Simulation summary

When the reaction ZnCl* + F* + SiCl4(g) → ZnCl2* + SiFCl3(g) at a top Zn atom (originally bonded to 5 F) on ZnF2(110) surface (1.65 nm² cell) is calculated with ωB97M-V//r2SCAN+rVV10 (remark: not checked against measurements; a state may be metastable), the ΔE_uptake of the ligand is -0.79 eV.
When the reaction In* + F* + H(Me2amd)(g) → In(Me2amd)* + HF(g) (Me2amd = N,N'-dimethylacetamidinate) at a top In atom (originally bonded to 6 F) on InF3(01-12) surface (1.17 nm² cell) is calculated with r2SCAN+rVV10 (remark: not checked against measurements), the ΔE_uptake of the ligand is -0.74 eV.
When the reaction Al* + F* + HI(g) → AlI* + HF(g) at a top Al atom (originally bonded to 2 O and 2 F) on non-crystalline Al2O3 with 7.2 F atoms per square nanometre (1.11 nm² cell) is calculated with ωB97M-V//r2SCAN+rVV10 (remark: not checked against measurements; one patch of a glass that a learned potential made; the surface is metastable, as it has a lower form), the ΔE_uptake of the ligand is 0.32 eV.
We ran HSE06-D3(BJ)//r2SCAN+rVV10 on the reaction Zn* + Cl* + HNMe2(g) → Zn(NMe2)* + HCl(g) at a top Zn atom (originally bonded to 4 Cl) on (100) surface of δ-ZnCl2 (1.82 nm² cell) (remark: not checked against measurements) and found that its ΔE_uptake of the ligand is 0.71 eV.
We ran HSE06-D3(BJ)//r2SCAN+rVV10 on the reaction Hf(NMe2)* + Cl* + HNMe2(g) → Hf(NMe2)2* + HCl(g) at a top Hf atom (originally bonded to 4 O and 3 Cl) on chlorinated (-111) facet of m-HfO2 carrying 9.2 Cl per square nanometre (1.31 nm² cell) (remark: not checked against measurements; includes the strain of a crowded layer; may include a rearrangement of the surface) and found that its ΔE_uptake of the ligand is 0.90 eV.
We ran rev-vdW-DF2//r2SCAN+rVV10 on the reaction Si* + F* + NH3(g) → Si(NH2)* + HF(g) at a top Si atom (originally bonded to 3 O and 1 F) on SiO2(101) (α-cristobalite) with 4.9 F nm⁻² (1.63 nm² cell) (remark: not checked against measurements) and found that its ΔE_uptake of the ligand is 0.70 eV.
When the reaction Ga(acac)* + F* + Hacac(g) → Ga(acac)2* + HF(g) at a top Ga atom (originally bonded to 3 F and 2 O) on fluorinated β-Ga2O3(010) with 11.6 F/nm² (1.37 nm² cell) is calculated with HSE06-D3(BJ)//r2SCAN+rVV10 (remark: not checked against measurements; a state may be metastable; the surface is metastable, as it has a lower form), the ΔE_uptake of the ligand is -0.20 eV.
When the reaction HfI* + F* + HI(g) → HfI2* + HF(g) at a top Hf atom (originally bonded to 6 F) on HfF4(100) (1.52 nm² cell) is calculated with HSE06-D3(BJ)//r2SCAN+rVV10 (remark: not checked against measurements; a state may be metastable), the ΔE_uptake of the ligand is 0.30 eV.
When the reaction Zn* + F* + Si(CH3)3(OCH3)(g) → Zn(OCH3)* + SiF(CH3)3(g) at a top Zn atom (originally bonded to 4 F and 1 O) on fluorinated wurtzite ZnO(10-10), with 11.9 F per nm² (1.34 nm² cell) is calculated with RPBE//r2SCAN+rVV10 (remark: not checked against measurements; the surface is metastable, as it has a lower form), the ΔE_uptake of the ligand is -0.42 eV.
When the reaction Ti* + HCOOH(g) → Ti(HCOO)* + H* (on O) at a top Ti atom (originally bonded to 5 O) on clean anatase TiO2 (101) slab (1.55 nm² cell) is calculated with r2SCAN+rVV10 (remark: not checked against measurements), the ΔE_uptake of the ligand is -1.42 eV.
When the reaction Mn* + Cl* + Hacac(g) → Mn(acac)* + HCl(g) at a top Mn atom (originally bonded to 5 Cl) on MnCl2(10-14) surface (1.58 nm² cell) is calculated with HSE06-D3(BJ)//r2SCAN+rVV10 (remark: not checked against measurements), the ΔE_uptake of the ligand is 0.25 eV.
We ran r2SCAN+rVV10 on the reaction Ir(hfac)2* + Hhfac(g) → Ir(hfac)3* + 0.5 H2(g) at the added Ir atom (originally bonded to 3 Ir) on (111) surface of iridium with one adatom (1.59 nm² cell) (remark: not checked against measurements) and found that its ΔE_uptake of the ligand is -0.77 eV.
We ran ωB97M-V//r2SCAN+rVV10 on the reaction La(CH3)2* + F* + CH4(g) → La(CH3)3* + HF(g) at a top La atom (originally bonded to 9 F) on LaF3(0001) surface (1.33 nm² cell) (remark: not checked against measurements) and found that its ΔE_uptake of the ligand is 3.43 eV.
When the reaction SnH* + F* + H2(g) → SnH2* + HF(g) at a top Sn atom (originally bonded to 5 O and 1 F) on rutile-structured SnO2(110) after surface fluorination to 9.3 F/nm² (1.29 nm² cell) is calculated with HSE06-D3(BJ)//r2SCAN+rVV10 (remark: not checked against measurements; a state may be metastable; sensitive to the slab's thickness), the ΔE_uptake of the ligand is 2.25 eV.
When the reaction Zr* + F* + HCl(g) → ZrCl* + HF(g) at a top Zr atom (originally bonded to already come out onto the surface, 6.4 Å from its site, and has 6 F) on fluorinated monoclinic ZrO2(-111), with 18.0 F per nm² (in a rebuilt form of the surface, 1.33 nm² cell) is calculated with r2SCAN+rVV10 (remark: not checked against measurements; the surface has many rebuilt forms, and lower ones may exist; the surface is metastable, as it has a lower form), the ΔE_uptake of the ligand is 0.23 eV.
When the reaction Pd(NH3)* + NH3(g) → Pd(NH3)2* at a top Pd atom (originally bonded to 4 Cl) on α-PdCl2(110) (1.55 nm² cell) is calculated with HSE06-D3(BJ)//r2SCAN+rVV10 (remark: not checked against measurements), the ΔE_uptake of the ligand is -1.19 eV.
We ran ωB97M-V//r2SCAN+rVV10 on the reaction Hf(NH3)* + NH3(g) → Hf(NH3)2* at a top Hf atom (originally bonded to already come out onto the surface, 6.3 Å from its site, and has 6 F) on fluorinated monoclinic HfO2(-111), with 18.3 F per nm² (in a rebuilt form of the surface, 1.31 nm² cell) (remark: not checked against measurements; the surface has many rebuilt forms, and lower ones may exist; the surface is metastable, as it has a lower form) and found that its ΔE_uptake of the ligand is -1.53 eV.
When the reaction ZrCl3* + F* + SiCl4(g) → ZrCl4* + SiFCl3(g) at a top Zr atom (originally bonded to 6 F) on β-ZrF4(-111) (1.80 nm² cell) is calculated with rev-vdW-DF2//r2SCAN+rVV10 (remark: not checked against measurements; a state may be metastable), the ΔE_uptake of the ligand is 0.34 eV.
When the reaction Y* + F* + CH4(g) → Y(CH3)* + HF(g) at a top Y atom (originally bonded to 3 O and 3 F) on fluorine-terminated bixbyite-type Y2O3(111) with a F surface density of 3.1 nm⁻² (1.94 nm² cell) is calculated with RPBE//r2SCAN+rVV10 (remark: not checked against measurements), the ΔE_uptake of the ligand is 3.09 eV.
We ran r2SCAN+rVV10 on the reaction CuBr* + Cl* + HBr(g) → CuBr2* + HCl(g) at a top Cu atom (originally bonded to 4 Cl) on CuCl2(001) (1.67 nm² cell) (remark: not checked against measurements; a lower magnetic state may exist) and found that its ΔE_uptake of the ligand is -0.14 eV.
We ran ωB97M-V//r2SCAN+rVV10 on the reaction Mg* + Cl* + CH4(g) → Mg(CH3)* + HCl(g) at a top Mg atom (originally bonded to 5 Cl) on MgCl2(10-14) surface (1.56 nm² cell) (remark: not checked against measurements) and found that its ΔE_uptake of the ligand is 2.79 eV.
We ran HSE06-D3(BJ)//r2SCAN+rVV10 on the reaction In(hfac)* + F* + Hhfac(g) → In(hfac)2* + HF(g) at a top In atom (originally bonded to 3 O and 3 F) on fluorinated bixbyite In2O3(111), with 3.4 F per nm² (1.78 nm² cell) (remark: not checked against measurements; a state may be metastable) and found that its ΔE_uptake of the ligand is 0.38 eV.
When the reaction Y* + F* + HCOOH(g) → Y(HCOO)* + HF(g) at a top Y atom (originally bonded to 8 F) on YF3(010) surface (1.66 nm² cell) is calculated with r2SCAN+rVV10 (remark: not checked against measurements), the ΔE_uptake of the ligand is -0.11 eV.
When the reaction Si* + F* + HI(g) → SiI* + HF(g) at a top Si atom (originally bonded to 3 N and 1 F) on (0001) face of beta-Si3N4 bearing 6.0 fluorine atoms and 6.0 NH per square nanometer (1.50 nm² cell) is calculated with ωB97M-V//r2SCAN+rVV10 (remark: not checked against measurements), the ΔE_uptake of the ligand is 0.84 eV.